Simulation summary

Within DFT-r2SCAN, orthorhombic ordered Hf0.25Ti0.75N in Cmmm is found to have a reflectivity difference ΔR between polarisations at λ = 633 nm of 5 points, an average interband ε2 from 800 to 2500 nm of 8.9, a mean absorption cross section per unit volume of a small sphere in water at wavelengths from 700 to 1350 nm of 1.6 μm² per μm³ and a mean absorption cross section per unit volume of a small sphere in water at wavelengths from 400 to 700 nm of 49.2 μm² per μm³.